Task: estimate the rev-vdW-DF2 result for the step in which adsorbed CH2C(O)O and adsorbed O react to give adsorbed CHC(O)O and adsorbed OH on Ir(100) (remark: not checked against measurements).
Answer: reaction energy with each species adsorbed separately -0.24 eV

Task: estimate the HSE06 + transition-state theory with r²SCAN prefactors result for H_i in a-InGaZnO4 (structure 4, 168 atoms per cell) (remark: a learned potential made the glass; the activation energy is too high, to judge by measurements).
Answer: log D_0 (base 10, D_0 in cm²/s) from the Arrhenius relation D = D_0 exp(-E_a/kT), q = +1, 100 to 400 °C -0.6

Q: What does r²SCAN give for a Ga atom (bonded to 5 O; to 4 O without the defect; 3.45 Å from the defect) at an O vacancy holding two H (charge +2; as one H on metal and a hydroxyl; the missing O was bonded to 2 In and 1 Ga; nearest metals Ga at 1.9 Å, In at 2.3 Å, In at 2.4 Å, In at 3.4 Å and Ga at 3.5 Å) in a-InGaO (In:Ga = 1:2) (remark: such values missed their lab check; a learned potential made the glass; includes a lasting rearrangement of the glass)?
A: The ⁷¹Ga quadrupole coupling C_Q (eQV_zz/h) is -12.1 MHz and the EFG asymmetry parameter η is 0.70.

Q: What does one-shot HSE06 on r²SCAN+rVV10 orbitals and geometries give for a freestanding (111)-oriented monoclinic ZrO2 (P21/c) thin film with a thickness of 6 cation layers (bare, doped with 2 N for O and 1 O vacancy per 49 Å² cell, dopants in the second cation layer) (remark: the same calculation in r2SCAN+rVV10 missed its lab check; includes a lasting rearrangement of the host; includes a move of the O vacancy to the surface)?
A: The segregation energy relative to the middle of the film (negative if favorable) is -0.377 eV per N.

Task: estimate the RPBE ΔSCF on r²SCAN+rVV10 geometries result for a Si atom (in Cl3Si; bonded to 3 Cl, and to 2 Rh of the surface) of the adsorbed product of the step SiCl4 → SiCl3* + Cl* on clean Rh(111) (coverage = 1.01/nm2) (remark: its lab check passed, but had no case like this; the product may have lower forms).
Answer: BE(Si 2p3/2) relative to the Fermi edge with single-line experimental calibration 101.38 eV

Q: What does r²SCAN+rVV10 on r²SCAN geometries give for an extra Ag atom in amorphous In2O3 (Fermi level at mid-gap) (remark: not checked against measurements; a learned potential made the glass)?
A: The most stable charge state is 1 e.

Q: What does HSE06 ΔSCF on r²SCAN+rVV10 geometries give for a surface In atom (bonded to 3 As, and to C of the adsorbate; 0.1 Å below the adsorbate-free surface's top heavy atom) beside the adsorbed product of the step AlMe3 → AlMe2* + Me* on clean InAs(110) slab (coverage = 0.64/nm2) (remark: its lab check passed, but had no case like this; its calibration, in a metal, may not carry over; the product may have lower forms)?
A: The In 3d5/2 BE (vs. E_vac of the adsorbate-free surface, one-point calibration to experiment) is 448.72 eV.

Task: estimate the r²SCAN result for a Zn atom (bonded to 4 O; to 5 O without the defect; 2.17 Å from the defect) at an O vacancy with one H 3.7 Å away (charge +1; as H on metal; the missing O was bonded to 3 In and 2 Zn; the metals nearest to the vacant site are Zn at 2.2 Å, In at 2.2 Å, In at 2.3 Å, In at 2.5 Å and Zn at 2.5 Å) in amorphous In-Ga-Zn-O (In:Ga:Zn = 2:1:3) (remark: not checked against measurements; a learned potential made the glass; without the cell's charged background, about 0.2 eV higher per unit of positive charge; with the core hole its sign may differ).
Answer: initial-state chemical shift of the Zn 1s binding energy from its mean in the defect-free film 0.24 eV and initial-state Zn 1s core-level binding energy shift relative to the same atom in the defect-free structure 0.46 eV

Q: What does PBEsol on r²SCAN geometries give for In_i in amorphous CaMgSi2O6 (q = +2 e, Fermi level in mid-gap, arithmetic mean over the global-minimum sites of the cells) (remark: not checked against measurements; a learned potential made the glass)?
A: The dissolution energy relative to bulk In is 1.44 eV and the solution energy (atomic In reference) is -1.29 eV.

Task: estimate the rev-vdW-DF2 result for a parallel bilayer of MoSi2N4 in AbBcBbA BcCaCcB stacking (at +2% biaxial strain, sites lettered from the bottom, anions in capitals) (remark: not checked against measurements).
Answer: VBM relative to the vacuum level above -5.233 eV and conduction band minimum relative to the top vacuum level -4.082 eV

Task: estimate the PBEsol on rescaled r²SCAN geometries result for cleavage along the (100) plane of cubic Cu3Pt intermetallic (space group Pm-3m) (L1₂ structure, cleaved between planes 1.84 Å apart, mixed Cu–Pt termination on one face and pure Cu on the other) (remark: not checked against measurements).
Answer: relaxed work of separation W_sep in the 1×1 surface cell (both surfaces combined) 4.02 J/m2, unrelaxed work of separation (both surfaces combined) 4.05 J/m2 and σ_max of the rigid traction–separation curve (estimated at the r²SCAN peak position) 27.8 GPa

Task: estimate the GGA-PBEsol result for perovskite-type SrTiO3 in which calcium replaces 1 of the strontium atoms and hafnium replaces 1 of the titanium atoms in 8 formula units (single quasirandom supercell with P1 symmetry at zero stress, pseudocubic axes a, b, c from shortest to longest) (remark: not checked against measurements; the perovskite cell's tilts and polarity may come from its cation order).
Answer: mean angle subtended at a shared anion by adjacent octahedral cations 165.2 ° and largest deviation of α, β or γ from 90° 0.1 °

Task: estimate the harmonic transition-state theory on r²SCAN+rVV10//rev-vdW-DF2 result for the reaction Ti(N(CH3)2)3(Cp)* → Ti(cyclo[CCHCHCHCH])(N(CH3)2)3* + H* on Si-terminated C54-TiSi2(111) precovered with 8.8 Si per nm² (1.82 nm² cell) (remark: the same calculation in rev-vdW-DF2 missed its lab check on clean surfaces' barriers; the search may have missed a lower arrangement of the layer; the barrier may be too low, as DFT didn't follow the whole path; may be too fast, as any rise to the separated fragments isn't counted).
Answer: log10 of the forward rate constant in s⁻¹ at 200 °C 2.1, log10 of the forward rate constant in s⁻¹ at 300 °C 4.0, log10 of the forward rate constant in s⁻¹ at 400 °C 5.3 and log10 of the reaction probability per incident gas molecule at 300 °C -3.2

Q: What does rev-vdW-DF2//r²SCAN+rVV10 give for the reaction O-Zr(NEtMe)3* + NH2 → O-Zr(NEtMe)2(NMeCHMe)* + NH3 (hydrogen abstraction by a radical; following O-H* + Zr(NEtMe)4 → O-Zr(NEtMe)3* + HNEtMe; the grafted Zr is bonded to one O and one OH of the surface) on α-cristobalite SiO2(101) with 4.9 single silanols per nm² (1.63 nm² cell) (remark: not checked against measurements; no other adsorption site was searched)?
A: The energy change on reactant adsorption (adsorbed minus separated) is -0.29 eV.

Task: estimate the r²SCAN molecular dynamics result for the recoil ejection of HfCl4 from the surface of clean amorphous HfO2 after replacing O with 2 Cl at 5.0 nm⁻² (HfCl4 (bridging ligands included) kicked normal to and out of the surface, 1 Hf-O, 1 Hf-Cl and 1 Cl-Hf bonds to the surface, Hf lying 1.94 Å below the top atom, 1.19 nm² lateral cell, 0 K) (remark: not checked against measurements; a learned potential made the glass).
Answer: estimated outward kinetic energy E_k retained by HfCl4 after ejection by a recoil of 3.451 eV 0.96 eV and estimated outward kinetic energy E_k retained by HfCl4 after ejection by a recoil of 5.752 eV 2.71 eV

Task: estimate the harmonic transition-state theory on rev-vdW-DF2 result for the CH3CH(CH3)NCCH2* → CH3C(CH3)NCCH2* + H* step on the (001) face of Al/Cu-terminated η2-CuAl, indexed with b < c < a (remark: this method missed its lab check on barriers).
Answer: log10 of the forward rate constant in s⁻¹ at 200 °C 4.7, log10 of the forward rate constant in s⁻¹ at 300 °C 6.2, log10 of the forward rate constant in s⁻¹ at 400 °C 7.3, log10 of the backward rate constant in site⁻¹ s⁻¹ at 300 °C and unit coverages 10.3 and log10 of the reaction probability per incident gas molecule at 300 °C 0.0

Q: What does r²SCAN give for a •N≡Ga2Al dangling bond with an added H, near the interface of Si3N4 on polar-face Al0.25Ga0.75N (d = 1.1 Å into Al0.25Ga0.75N, interface 2: N-polar Al0.25Ga0.75N(000-1)/Si3N4) (remark: one site in one model; a lower structure may be missing; not checked against measurements)?
A: The E_b(H) at constant q = 0 (vs. free H atom, E_b > 0 means bound) is 4.81 eV, the binding energy relative to an isolated H atom (positive if bound) with the Fermi level at the valence band maximum of Al0.25Ga0.75N is 4.81 eV, the E_b vs. free H atom (E_F = E_v + E_g/2 in Al0.25Ga0.75N, > 0 if bound) is 4.44 eV and the H binding energy E_b (free-atom reference, positive if bound, E_F at the Al0.25Ga0.75N CBM) is 2.99 eV.

Q: What does PBE0-D3(BJ)/SMD//B3LYP-D4 with 12 explicit outer waters give for the complexation reaction [MoO(OH)3(H2O)] + C2H2O4 ⇌ [MoO(C2O4)(OH)(H2O)2] + H2O in aqueous medium (ligand, in any protonation state: oxalate) (remark: not checked against measurements, and ωB97M-V/SMD's mean absolute error on binding constants is 2.5 log units)?
A: The log10(K_eq) at T = 25 °C is 7.1.

Q: What does r²SCAN give for a Ga atom (bonded to 4 O at 1.82 to 1.87 Å) (the highest in coupling of 3 such) in amorphous In-Ga-Zn-O (In:Ga:Zn = 4:1:1) (quenched structure 5, no defects) (remark: such values missed their lab check; a learned potential made the glass; the sign means little, as η is near 1)?
A: The ⁷¹Ga quadrupole coupling C_Q (eQV_zz/h) is 10.9 MHz and the EFG asymmetry parameter η is 0.99.

Q: What does HSE06 on r²SCAN geometries give for an O atom (bonded to 1 Ga and 3 Zn; 3.67 Å from the defect) at an O vacancy with one H 4.2 Å away (charge -1; as H on metal; the missing O was bonded to 1 In and 3 Zn; the metals nearest to the vacant site are Ga at 1.5 Å, In at 1.8 Å, Zn at 2.5 Å, Zn at 2.6 Å and Zn at 3.3 Å) in amorphous In-Ga-Zn-O (In:Ga:Zn = 1:1:4) (remark: such values missed their lab check; a learned potential made the glass; metals trap two of the electrons, and in HSE06 such forms are almost never as stable as charge +1)?
A: The ¹⁷O quadrupole coupling C_Q (eQV_zz/h) is 4.17 MHz.

Q: What does r²SCAN give for Sc on B's site in BN (space group F-43m) (charge 0) (remark: such values missed their lab check, which had only other elements)?
A: The B 1s binding-energy shift from the defect-free crystal in the initial-state approximation (average of 11 atoms 2.6 Å from the defect center) is 0.03 eV and the B 1s XPS binding energy shift from the pristine host (initial-state approximation, one atom 5.1 Å away from the defect center) is -0.12 eV.

Q: What does vdW-DF2 give for SiH2(NEt2)2 adsorbed on bare Ti(0001) (coverage 0.64 per nm², reacted: split into SiC8H20N2 (on Ti) and 2 × H (on Ti), 1 Si-H and 1 C-H bonds opened)?
A: The min. d(N–Ti), adsorbate N to surface Ti is 2.26 Å.

Q: What does r²SCAN give for Si solute at the Σ9 (114)[1-10] STGB in fcc Cu (replacing Cu, 0.92 solute atoms per nm²) (remark: a lower structure may exist)?
A: The closest Si-Cu approach is 2.40 Å, the Bader charge of the Si solute is 0.11 e and the additional expansion perpendicular to the boundary plane vs. the clean boundary is 0.01 Å.

Q: What does LAK on r²SCAN geometries give for an In atom (bonded to 6 O; 3.95 Å from the defect) at an O vacancy holding two H (charge 0; as two H on metals; the missing O was bonded to 1 In and 2 Ga; nearest metals Ga at 2.1 Å, In at 2.1 Å, Ga at 2.4 Å, Ga at 3.2 Å and In at 3.7 Å) in amorphous In-Ga-Zn-O (In:Ga:Zn = 3:2:1) (remark: such values missed their lab check, which had only other elements; a learned potential made the glass)?
A: The ¹¹⁵In C_Q is 122 MHz.